We ran HSE06 on r2SCAN geometries on an O atom (bonded to 4 In; 2.92 Å from the defect) at an O vacancy holding two H (charge 0; as two H on metals; the missing O was bonded to 3 In and 1 Zn; nearest metals In at 2.1 Å, In at 2.3 Å, Zn at 2.3 Å, In at 2.4 Å and Zn at 2.9 Å) in amorphous InGaZnO4 (remark: such values missed their lab check; a learned potential made the glass; includes a lasting rearrangement of the glass) and found that its nuclear quadrupole coupling constant C_Q of ¹⁷O is 2.70 MHz.